Simulation summary

crystal  space group  system  theory  remark  result
Cs2Al2P2S  No. 12  neutral P_S, 35-atom cell, from the pure elements  DFT (PBEsol)  -  formation energy 2.7 eV
FeNi14Si  P4/mmm  neutral C interstitial, 32-atom cell  DFT (PBEsol)  -  density of states within about 0.4 eV of the Fermi energy 1.202 states/eV per atom; spin polarisation of the electronic states near the Fermi level -34.91 %; net magnetic moment of the simulation cell (spin only) 14.88 μ_B; maximum atom-resolved spin moment 2.687 μ_B
Ta3Ru4Al (110) surface  No. 123  8.6 Å film  HSE06 hybrid DFT  -  density of states within about 0.2 eV of the Fermi energy 0.406 states/eV per atom
V2AlC MAX phase  P63/mmc  -  DFT-LDA  -  density of states within about 0.4 eV of the Fermi energy 0.551 states/eV per atom
Pt4Ni4Ge5Si3  Cm  Co substituting for Ni (next to 3 Ge and 3 Si), 1 in 8  DFT (PBEsol)  -  energy of substitution -0.1 eV
K2PdO2  Cmc21  -  HSE06 hybrid DFT  -  computed maximum gap around the Fermi energy 3.292 eV; computed HOMO-LUMO gap 3.292 eV
KLiMnCl6  P312  (11-20) surface, 12.5 Å film  r2SCAN meta-GGA  doubtful: the cell's symmetry or starting geometry may have kept it from a lower structure  surface energy 0.3 J/m2
purple plague (AuAl2)  Fm-3m  Ge substituting for Al, 1 in 16  DFT-LDA  -  density of states within about 0.4 eV of the Fermi energy 0.281 states/eV per atom
PtCu2Al  No. 119  neutral Cu_Al, 32-atom cell  DFT (PBEsol)  -  density of states within about 0.4 eV of the Fermi energy 0.322 states/eV per atom
InAsS  P21/m  Ge substituting for In, 1 in 8  DFT (PBEsol)  -  energy of substitution 0.9 eV
CaCO3-IIIb  -  neutral V_O (site 4 of 6), 40-atom cell, from the pure elements  DFT (PBEsol)  doubtful: this method may have relaxed the cell to another structure than the given one  formation energy 5.0 eV
MnCu3Fe6Al6  C2  -  DFT (PBEsol)  -  density of states within about 0.4 eV of the Fermi energy 0.986 states/eV per atom; spin polarisation of the electronic states near the Fermi level -3.06 %; maximum atom-resolved spin moment 1.944 μ_B; ΔH_mix relative to Mn2Fe3Al3 (Immm) and Cu2Fe3Al3 (Immm) 29.29 meV/atom